Compound  Case  Functional  Remark  Result
amorphous Ga-Zn oxide (Ga:Zn = 5:1)  Zn atom (bonded to 5 O; to 4 O without the defect; 3.92 Å from the defect) at interstitial H (charge -1; as H on metal; nearest metals Ga at 1.5 Å, Ga at 2.4 Å, Ga at 2.6 Å, Ga at 3.0 Å and Ga at 3.1 Å)  DFT (r2SCAN)  such values missed their lab check; a learned potential made the glass; usually not the lowest form at this charge; the sign means little, as η is near 1  ⁶⁷Zn quadrupolar coupling constant C_Q -31.5 MHz; asymmetry parameter of the nuclear quadrupole interaction 0.91
aqueous Si(OH)$_3$-N(CH$_3$)SiH$_3$ + HF reaction (Si–N cleavage, SiCN cluster model)  associative attack at 1 molar etchant, with 3 more water molecules included explicitly  ωB97M-V/SMD//B3LYP-D4  this method missed its lab check; ωB97M-V's Si-N barriers are far below those from measured etch rates  ΔE‡_elec(gas) contribution to ΔG‡ (25 °C) -42.2 kJ mol⁻¹; ΔΔG‡_solv (continuum model, 25 °C) 8.4 kJ mol⁻¹; ΔZPVE term in ΔG‡ (25 °C) 17.1 kJ mol⁻¹; thermal enthalpy correction to ΔG‡ (excluding ZPE) at 25 °C -2.6 kJ mol⁻¹; activation entropy term −TΔS‡ at 25 °C 55.8 kJ mol⁻¹
β-Si$_3$N$_4$(0001) passivated by 6.0 NH$_2$ and 6.0 NH per nm²  etch step (*N)SiF3 + HF(g) + H2O(g) → *NH + H2O(g) + SiF4(g) (HF breaking the last Si-N back bond, with H2O as the proton's relay; once the site has reacted with 2 HF; the site also has a dative bond), 1.50 nm² surface cell  HSE06-D3(BJ)//r2SCAN+rVV10  not checked against measurements; the reference surface relaxed to a lower form  reaction energy ΔE = E(separated products) − E(separated reactants) -0.46 eV; ΔE from separated reactants to adsorbed products, prior to desorption -1.85 eV; desorption energy (E$_{des}$) of both product molecules 1.39 eV
monoclinic (P21/c) HfO2 with Y on 9.38% of the cation sites and V on 9.38% of the cation sites  stress-free, one quasi-random Hf26Y3V3O64 cell  DFT (r2SCAN)  -  one third of the trace of the static dielectric tensor at fixed strain 21.7; smallest eigenvalue of the static ε$_r$ tensor at zero strain change 16.8; intermediate principal component of the static permittivity tensor (clamped) 23.0; highest principal static relative permittivity at constant strain 25.3
bare θ-TaN(0001), ending in Ta  ordered monolayer of the thiol C10H5F17S (R-SH → RS* + ½ H2, R = 1H,1H,2H,2H-perfluorodecyl), 3.84 molecules per nm², 2 per cell  r2SCAN+rVV10 on rev-vdW-DF2 geometries  this kind of calculation missed its lab check; such changes were mostly too negative  work function change upon coating -0.27 eV
pristine Au(100)  recoil ejection of Au from the surface, primary knock-on atom: outermost Au with 8 Au–Au bonds to the surface, 4.465 eV along the outward normal, 1.35 nm² simulation cell, 0 K, one trajectory  r2SCAN molecular dynamics  -  mag. moment on the Au (atomic spheres, 262.35 fs) 0.31 μ_B; mag. moment on the Au (atomic spheres, 346.35 fs) 0.36 μ_B
cobalt adatom on silver (110)  -  transition-state theory on PBEsol with r2SCAN+rVV10's prefactor  the same calculation in r2SCAN+rVV10 missed its lab check on barriers; the adatom is metastable, as it's lower once it enters or rearranges the surface; the prefactor is assumed, and may be tenfold off  surface exchange rate per path for the adatom at 25 °C 6.9e+06 s⁻¹; surface exchange rate per path for the adatom at 100 °C 9e+07 s⁻¹; surface exchange rate per path for the adatom at 250 °C 1.7e+09 s⁻¹; surface exchange rate per path for the adatom at 400 °C 8.6e+09 s⁻¹
a shorted capacitor of wurtzite Zn0.67Mg0.33O (0001) between V-ended VN(111) electrodes  8 cation planes thick, ordered alloy with zigzag chains of the rarer cation, rock-salt VN strained to fit the film, single domain  r2SCAN+rVV10  not checked against measurements; an electrode reconstructed; an interface reacted; carriers spilled into the film in r2SCAN+rVV10, so barriers and fields reflect a pinned band edge, not the interface  out-of-plane polarization P$_z$ of the film's central structure, evaluated at zero field with the nonpolar layered hexagonal phase as the reference 87.3 μC cm⁻²; electric displacement at the centre of the film 91.0 μC cm⁻²